We ran r2SCAN meta-GGA on SnCdAg2STe3 [Cm] and found that its shortest S–neighbor distance in the first coordination shell is 2.468 Å and its distance from sulfur to the furthest atom in its first coordination sphere is 2.604 Å.
We ran HSE06+D3 on In2TeS4 [C2/m] and found that its shortest S–neighbor distance in the first coordination shell is 2.395 Å and its distance from sulfur to the furthest atom in its first coordination sphere is 2.561 Å.
When HgCdS2 [C2] (-1.2% (010) biaxial strain) is calculated with r2SCAN meta-GGA (remark: doubtful: two programs disagree under PBEsol), the shortest S–neighbor distance in the first coordination shell is 2.413 Å.
We ran r2SCAN+D3(BJ) on Ga3In3SSe5 [Cm] and found that its shortest S–neighbor distance in the first coordination shell is 2.362 Å and its distance from sulfur to the furthest atom in its first coordination sphere is 2.388 Å.
When Ga2In2SSe3 [Pm] is calculated with r2SCAN+D3(BJ), the shortest S–neighbor distance in the first coordination shell is 2.372 Å and the distance from sulfur to the furthest atom in its first coordination sphere is 2.561 Å.
When SnCu4GeS6 [Cm] is calculated with DFT (PBEsol), the shortest S–neighbor distance in the first coordination shell is 2.248 Å and the distance from sulfur to the furthest atom in its first coordination sphere is 2.522 Å.
We ran HSE06 hybrid DFT on HgCd3STe3 [Pm] and found that its shortest S–neighbor distance in the first coordination shell is 2.578 Å and its distance from sulfur to the furthest atom in its first coordination sphere is 2.639 Å.
We ran HSE06+D3 on AuPS2 [Cm] and found that its shortest S–neighbor distance in the first coordination shell is 1.924 Å and its distance from sulfur to the furthest atom in its first coordination sphere is 2.103 Å.
We ran HSE06 hybrid DFT on Cd5S4Se [Cm] and found that its shortest S–neighbor distance in the first coordination shell is 2.546 Å and its distance from sulfur to the furthest atom in its first coordination sphere is 2.556 Å.
When Cu2Sc2STe3 [C2] is calculated with r2SCAN meta-GGA, the shortest S–neighbor distance in the first coordination shell is 2.261 Å and the distance from sulfur to the furthest atom in its first coordination sphere is 2.436 Å.
We ran r2SCAN meta-GGA on Cs5K3S2Se2 [Cm] and found that its shortest S–neighbor distance in the first coordination shell is 3.321 Å and its distance from sulfur to the furthest atom in its first coordination sphere is 3.607 Å.
When SnPtS2Se2 [C2/m] is calculated with r2SCAN+D3(BJ), the shortest S–neighbor distance in the first coordination shell is 2.413 Å and the distance from sulfur to the furthest atom in its first coordination sphere is 2.566 Å.
We ran HSE06 hybrid DFT on RaS2 [C2/c] and found that its shortest S–neighbor distance in the first coordination shell is 2.107 Å and its distance from sulfur to the furthest atom in its first coordination sphere is 2.107 Å.
We ran r2SCAN meta-GGA on Ag2CuC3N3S3 [Cm] and found that its shortest S–neighbor distance in the first coordination shell is 1.657 Å and its distance from sulfur to the furthest atom in its first coordination sphere is 1.659 Å.
When AlAuS2 [P2/c] is calculated with HSE06 hybrid DFT, the shortest S–neighbor distance in the first coordination shell is 2.336 Å and the distance from sulfur to the furthest atom in its first coordination sphere is 2.482 Å.
When Zn3MgHg2S6 [Cm] is calculated with HSE06 hybrid DFT, the shortest S–neighbor distance in the first coordination shell is 2.346 Å and the distance from sulfur to the furthest atom in its first coordination sphere is 2.541 Å.
When BiTeS [C2/m] is calculated with DFT (PBEsol), the shortest S–neighbor distance in the first coordination shell is 2.688 Å and the distance from sulfur to the furthest atom in its first coordination sphere is 2.999 Å.
We ran r2SCAN+D3(BJ) on Al4S4TeSe [Cm] and found that its shortest S–neighbor distance in the first coordination shell is 2.218 Å and its distance from sulfur to the furthest atom in its first coordination sphere is 2.387 Å.
When N2S3O2 [C2/c] is calculated with r2SCAN+D3(BJ), the shortest S–neighbor distance in the first coordination shell is 1.469 Å and the distance from sulfur to the furthest atom in its first coordination sphere is 1.636 Å.
When In4SeS3 [Cm] is calculated with r2SCAN+D3(BJ), the shortest S–neighbor distance in the first coordination shell is 2.520 Å and the distance from sulfur to the furthest atom in its first coordination sphere is 2.533 Å.
When monoclinic Cu2SiS3 is calculated with HSE06 hybrid DFT, the shortest S–neighbor distance in the first coordination shell is 2.088 Å and the distance from sulfur to the furthest atom in its first coordination sphere is 2.385 Å.